Simulation summary

Calculations on O interstitial near the interface of noncrystalline SiO2 on noncrystalline InGaZnO4 (model 2) (within the a-InGaZnO4 film, 1.1 Å away from interface no. 2, (2 In, 1 Zn)-coordinated at net charge +2, (2 In, 1 Zn)-coordinated at net charge -2) with HSE06 hybrid DFT (remark: one site in one model; the defect moves or rebonds away from this site; this method missed its lab check) yield an E_t − E_v (+1/0), a-InGaZnO4 of 1.19 eV, a trap depth below the conduction band of amorphous InGaZnO4, +1/0 transition of 1.44 eV, an E_t − E_v (+1/0), a-SiO2 of 1.92 eV and a trap depth below the conduction band of amorphous SiO2, +1/0 transition of 5.55 eV.
Calculations on a vacant Ga site with added H near the interface between amorphous Al2O3 and the amorphous InGaZnO4 beneath it (at a depth of 2.2 Å in amorphous InGaZnO4 from interface 1) with r2SCAN meta-GGA (remark: one site in one model; the glass itself may hold the carrier; the passivant doesn't stay bonded at the defect; includes a wider rearrangement of the stack; an unsure charge correction; its depth differs with its charge; the same calculation in HSE06 missed its lab check) yield an E_t − E_v (+4/+2), a-InGaZnO4 of 0.08 eV and an E_t − E_v (0/-2), a-InGaZnO4 of 0.84 eV.
With HSE06 hybrid DFT, we obtain for an O vacancy near the interface of amorphous HfO2 on amorphous InGaZnO4 (0.7 Å into the amorphous InGaZnO4 from interface 1, at a site bonded to 1 Hf + 1 In + 1 Zn) (remark: one site in one model; one charge is only metastable; the glass itself may hold the carrier; a nearby site is lower; a lower state of another sort isn't counted; a lower structure may be missing; this method missed its lab check) an E_t − E_v (+2/+1), a-InGaZnO4 of 2.77 eV, a trap depth below the conduction band of amorphous InGaZnO4, +2/+1 transition of -0.15 eV, an E_t − E_v (+2/+1), a-HfO2 of 2.51 eV and a trap depth below the conduction band of amorphous HfO2, +2/+1 transition of 3.04 eV.